| Formula | Space group | Case | Method | Remark | Result | experiment |
|---|---|---|---|---|---|---|
| B4AlNP4 | R3m | - | DFT-r2SCAN | - | calculated VBM–CBM gap 1.4 eV | - |
| BN | Fmm2 | +1.2% uniaxial strain along [100] | rVV10 | - | hole effective mass (harmonic mean over directions) 0.946 m0; ΔE vs. the undeformed cell 3.183 meV per atom; σ$_{uniaxial}$ (tensile > 0) 9.566 GPa | - |
| Ba$_3$ZrTi$_2$O$_9$ | No. 99 | (001) in-plane biaxial strain of +1% | DFT-PBEsol | - | ε$_{zz}$ (z normal to the (001) plane) -1.036 % | - |
| AuAgSc$_2$ | No. 225 | - | optB88-vdW | - | minimum optical phonon frequency ω$_{min}$ at the Γ point (imaginary modes negative) 61.19 cm⁻¹ | - |
| InS | No. 160 | - | r2SCAN+D3(BJ) | - | formation energy -0.7 eV/atom | InS (Pnnm): formation enthalpy -138 kJ/mol |
| ZnSiN$_2$ | No. 160 | (0001) in-plane biaxial strain of +1.2% | DFT-PBEsol | without LO-TO splitting | highest Γ-point phonon frequency 986 cm⁻¹ | - |
| MgFe2B2 | I4/mmm | - | LDA (VWN) | not the ground state | DOS near E$_F$ (about ±0.2 eV) 0.526 states/eV per atom; spin polarization near E$_F$ -52.98 %; highest spin moment of any atom 1.192 Bohr magnetons | - |
| In4Al2P5As | Pm | - | PET-OMAD-S (machine-learned potential) | - | incompressibility 68 GPa | - |